Calculated properties

Crystal	Space group	Case	Theory	Remark	Result
Ni(acac)2 adsorbed on Al/Ni-terminated NiAl(110) precovered with 12.2 Al per nm²	-	1.64 nm² cell, acac: acetylacetonate	optB88-vdW//rev-vdW-DF2	the same calculation in rev-vdW-DF2 missed its lab check on clean surfaces; an adsorbed state may be short-lived; it binds differently on the clean surface	adsorption energy penalty vs. the clean surface (positive = weaker binding) -1.50 eV
Cl adatom on Ru(0001) precovered with 6.9 Cl atoms per nm²	-	surface cell area 1.02 nm²	rev-vdW-DF2	this method missed its lab check on clean surfaces	binding energy to the surface (negative if bound) -2.90 eV; adsorption energy penalty vs. the clean surface (positive = weaker binding) 1.13 eV
H2Se adsorbed on α-cristobalite SiO2(101) with 2.4 OSiMe3 and 2.4 OH per nm²	-	coverage 0.61 per nm², intact	ωB97M-V//r2SCAN+rVV10	not checked against measurements; one of several forms of this termination	ΔE_ads (negative means binding) -0.44 eV
fluorinated monoclinic HfO2(-111), with 18.3 F per nm²	-	ligand transfer F* + BBr3 → Br* + BFBr2, which hands Br to a top Hf atom (originally bonded to 5 F and 3 O), 1.31 nm² cell	RPBE//r2SCAN+rVV10	r2SCAN+rVV10 missed its lab check on barriers; a lower path may exist; a surface atom is also pulled from its site; the product has a lower form; the starting site has a lower form; the surface is metastable, as it has a lower form	overall energy barrier, desorption included (largest energy rise from any state to any later state) 0.79 eV
gas-phase dissociative electron attachment e⁻ + AsCl2(NHMe) → AsCl2⁻ + NHMe	-	-	B2GP-PLYP-D3(BJ)//ωB97X-D3(BJ)	not checked against measurements; a ground state's spin is unsure	thermodynamic energy threshold E_thr at 0 K 1.08 eV
B-tantala	C2/c, no. 15	Zr-for-Ta substitution	HSE06	less sure for a partly filled d or f shell; the host's gap is unsure	transition level ε(1+/1-) measured from the VBM 0.96 eV; transition level ε(1+/1-) measured down from the CBM 3.80 eV
O interstitial in amorphous InGaZnO4 (cooling rate 270 K/ps)	-	at a site where it rests at charge 0 as a peroxide ion, with O bonded to In at 2.16 Å, In at 2.19 Å, Zn at 2.37 Å, and O bonded to Zn at 1.96 Å, Zn at 2.06 Å	HSE06 (relaxed in HSE06)	a learned potential made the glass; not checked against measurements, and a related check on crystals missed; the RPA puts such levels lower in energy; one site in one model	transition level ε(0/2-) measured down from the CBM 0.93 eV
Si-terminated Mo3Si(110) with one Si atom in the surface plane replaced by Ru	-	-	BEEF-vdW on rescaled rev-vdW-DF2 geometries	the same calculation in rev-vdW-DF2 missed its lab check on pure metals	Ru_Si defect formation energy with chemical potentials from solid Ru and solid Si 2.16 eV; E_segr from a like site at 3.2 Å depth to this site (negative if exothermic) 0.41 eV
tungsten (W)	Im-3m, no. 229	isotropic in-plane tensile strain, (110) orientation, out-of-plane lattice spacing optimized	r²SCAN	-	ε⊥ at biaxial strain ε∥ = 0.8% -0.6 %; ε⊥ at biaxial strain ε∥ = 2% -1.6 %; ε⊥ at biaxial strain ε∥ = 4% -3.2 %; ε⊥ at biaxial strain ε∥ = 6% -4.9 %; ε⊥ at biaxial strain ε∥ = 8% -6.8 %
monoclinic zirconium dioxide	P21/c, no. 14	N interstitial, C1-symmetric defect at the 3-fold O site, q = -1	PBEsol at r2SCAN's lattice	the structure may be metastable in r2SCAN	N–O bond length at the defect 1.474 angstrom
CH3N(CH3)CH2CH2NCH2 adsorbed on Ni/Si-terminated NiSi(111)	-	-	detailed balance with unit sticking on RPBE//rev-vdW-DF2	the same calculation in rev-vdW-DF2 missed its lab check on binding energies	log10 of the desorption rate constant in s⁻¹ at 200 °C 10.8; log10 of the desorption rate constant in s⁻¹ at 300 °C 12.5; log10 of the desorption rate constant in s⁻¹ at 400 °C 13.7
organosilicate glass (SiCOH) with CH2 as a quarter of its bridges (modelled as Si32C16O48H32)	-	one NO molecule, at one cell's bottleneck, in a ring of 7 Si and 7 O atoms, centred 2.4 Å from the nearest atom of the undisturbed glass, closest contact N to O 2.57 Å	r2SCAN+rVV10	not checked against measurements; the glass is a bond-switching model; the search can miss sites where the gas takes an electron or reacts	energy barrier for permeation from the gas phase to the highest saddle point on the most favourable path through the glass 0.21 eV; overall diffusion barrier along the optimal minimum-energy path (MEP) through the glass, referenced to the lowest-energy site 0.53 eV; ΔE_ZPE for the barrier to permeation 0.04 eV
isolated neutral Tc–Pt atom pair	-	spin treatment: unrestricted, state: lowest found	scalar-relativistic LDA	unlike r2SCAN's	excess of α over β electrons at an interatomic distance of 1.1 Å 1
isolated neutral As–Kr atom pair	-	minimum-energy electronic state among those found	scalar-relativistic r2SCAN	-	highest occupied orbital eigenvalue εH at 0.3 Å -2.70 eV; highest occupied orbital eigenvalue εH at 0.35 Å -3.07 eV; highest occupied orbital eigenvalue εH at 0.4 Å -2.23 eV; highest occupied orbital eigenvalue εH at 0.45 Å -2.29 eV; highest occupied orbital eigenvalue εH at 0.5 Å -3.97 eV; highest occupied orbital eigenvalue εH at 0.6 Å -3.74 eV
CsCl-type IrAl(110) with one surface Ir vacancy per cell	-	lateral cell area of 101 Å²	r²SCAN	not checked against measurements; a wider cell would probably scatter more	share of surface-reflected electrons that conserve k∥ 0.85; proportion of electrons scattered into another band on reflection 0.11
wurtzite AlN with B on 16.7% of the cation sites, with the dopants confined to every second basal plane	-	stress-free, Al40B8N48 cell, single domain	LDA	the same calculation in r2SCAN+rVV10 missed its lab check	piezoelectric tensor component d33 5.5 pm/V; piezoelectric tensor component d31 -2.2 pm/V; piezoelectric tensor component d15 -2.4 pm/V; d33,f piezo coefficient of a clamped thin film (c-axis direction) 4.24 pm/V
Ni2Si	Pnma	(011) surface, outer planes as cut: Si2/Si2/Ni2/Ni2 at depths of 0.0/0.9/1.1/1.9 Å, axes: 5.0 × 3.7 × 7.0 Å	RPBE//rev-vdW-DF2	not checked against measurements	specific surface energy (at mid-range chemical potentials) 1.97 J/m^2
cyclo[CH2CH2CHCHCH] ring on Si-terminated MoSi2(112) (tetragonal phase)	-	-	rev-vdW-DF2	the surface itself rearranges	shortest C–Si bond length between adsorbate and surface 1.95 angstrom; longest carbon-carbon bond length in the adsorbate 1.57 angstrom
Si(111), with one H on each top Si atom	-	etch step (*Si)GeH2F + H(g) → *Si• + GeH3F(g) (H• breaking the last Ge-Si back bond, from the Ge side), 1.15 nm² cell	HSE06-D3(BJ)//r2SCAN+rVV10 with a CCSD(T) cluster correction	not checked against measurements	energy of adsorption before reaction (negative = favourable) 0.00 eV; E_rxn (non-interacting products minus non-interacting reactants) -0.78 eV; reaction energy from separated reactants to adsorbed products -1.03 eV; E_des of the gaseous product 0.25 eV
molecular O2 interstitial defect in amorphous GaZnO (Ga/Zn = 2/1)	-	located by a void, where at net charge 0 it sits as triplet molecular O2, one end forming a 2.34 Å Zn–O bond and the other O free of metal bonds, electron chemical potential at the CBM, referred to gaseous O2	HSE06 (relaxed in HSE06)	a learned potential made the glass; not checked against measurements, and a related check on crystals missed; without dispersion; one site in one model	defect formation energy, q = -1 -0.01 eV; defect formation energy, q = -2 -0.71 eV
non-crystalline Al2O3 with 7.2 surface OH groups per square nanometer	-	reaction C2H5* + H2 → C2H6 + H* at a full inhibitor layer of iodoethane (bound by EtI + H* → C2H5* + HI; 4.5 per nm²), 1.11 nm² supercell	r2SCAN+rVV10	one patch of a glass that a learned potential made; the slab has a lower form	lower limit on the imaginary-mode wavenumber at the TS 943 cm-1
one Cr atom on free-standing pristine graphene sheet under 6% biaxial tension	-	-	rev-vdW-DF2 on r2SCAN+rVV10 geometries	the same calculation in r2SCAN+rVV10 missed its lab check	adsorption energy at the most stable site, relative to the isolated atom (positive = bound) 0.83 eV; energy at the penetration transition state, referenced to the free atom 2.11 eV
Rh	Fm-3m	under a constant hydrostatic tension of 2 GPa, in tension along [100], other stresses relaxed, stress and strain counted from the hydrostatic state	r²SCAN	run without spin, though a magnetic state lies lower at the highest stress; past the first instability in r2SCAN	σ_true at 27.5% tensile strain 34.9 GPa; σ_true at 30% tensile strain 35.0 GPa; σ_true at 32.5% tensile strain 34.7 GPa; σ_true at 35% tensile strain 34.3 GPa
sulfur substituted for aluminum at the coincidence interface of Al3Sc(111) and oxygen-terminated alpha-quartz SiO2(0001)	-	areal solute density 1/0.87 nm⁻², commensurate 3:4 surface cells, θ = 30°, ε(SiO2) = 1.7%, 1.7%	PBEsol	not checked against measurements; an idealized interface, with no sites tried inside the SiO2; the partner has distorted; a lower structure may exist	segregation energy at the most stable site, relative to a substitutional site in bulk Al3Sc (negative = favorable segregation) -2.57 eV
EtSH adsorbed on bare Si0.5Ge0.5(100), with buckled dimers (p(2×2))	-	coverage 0.82 per nm², intact	r2SCAN+rVV10	one random arrangement of the alloy	Bader charge on the adsorbate (net, positive for electron loss) -0.03 e; vacuum level shift upon adsorption -0.68 eV
gas-phase dissociative electron attachment e⁻ + BiPh2 → BiPh⁻ + Ph	-	-	PBE0-D3(BJ)//ωB97X-D3(BJ)	not checked against measurements	thermodynamic energy threshold E_thr at 0 K 0.92 eV
isolated neutral Al–Ta atom pair	-	lowest state found, repulsive part of V(R), classical collision of moving Ta with stationary Al, lab-frame projectile energy	scalar-relativistic r2SCAN	not checked against measurements	cross-section for nuclear stopping at an energy of 771 eV 678 eV Å²; cross-section for nuclear stopping at an energy of 2312 eV 1220 eV Å²; cross-section for nuclear stopping at an energy of 7706 eV 2070 eV Å²; cross-section for nuclear stopping at an energy of 23119 eV 3150 eV Å²
polar Pca2₁ HfO2 containing Ba on 3.12% of cation sites together with compensating O-site vacancies on 1.56% of O sites	-	(111) film, -2% biaxial strain, one Hf31BaO63 SQS, lowest-barrier unconstrained switching path found, 32 f.u.	r²SCAN	not checked against measurements	polarization switching barrier 28.7 meV per formula unit
amorphous In-Ga-Zn oxide (In:Ga:Zn = 4:1:1)	-	In atom (bonded to 6 O; 2.92 Å from the defect) at an O vacancy holding one H (charge -1; as H on metal; the missing O was bonded to 3 In and 1 Zn; nearest metals Ga at 1.7 Å, In at 1.7 Å, In at 2.5 Å, In at 2.9 Å and Zn at 3.2 Å)	HSE06 on r2SCAN geometries	such values missed their lab check, which had only other elements; a learned potential made the glass; metals trap two of the electrons, and in HSE06 such forms are almost never as stable as charge +1	indium-115 quadrupolar coupling C_Q 88 MHz
Ge DB with Ge_2O backbonding near the GeO2/Ge(001) interface	-	located in Ge, interface 1 at a distance of 0.8 Å	HSE06	one site in one model; this method missed its lab check	isotropic Ge-73 hyperfine coupling constant of the atom with the largest spin density, charge state 0 -313.2 MHz
dissociation of adsorbed CH3CH2CH3 into adsorbed CH3CH2CH2 and H on the Co/Si-terminated CoSi(100) surface	-	-	r2SCAN+rVV10//rev-vdW-DF2	not checked against measurements; the slab's lower magnetic state isn't used	energy change of the surface reaction, each species adsorbed on its own -0.04 eV
gaseous TaCl5(OH2)⁺	-	doublet, cation of: aquapentachlorotantalum	ωB97X-D3(BJ)	-	Hirshfeld charge on Ta 0.60 e; min. signed Hirshfeld charge on one Cl atom -0.02 e; most positive stockholder (Hirshfeld) charge of any Cl atom 0.07 e; Hirshfeld charge on the aqua ligand 0.29 e; spin population (Hirshfeld) of the tantalum atom 0.01; minimum stockholder (Hirshfeld) spin population at an individual Cl atom 0.00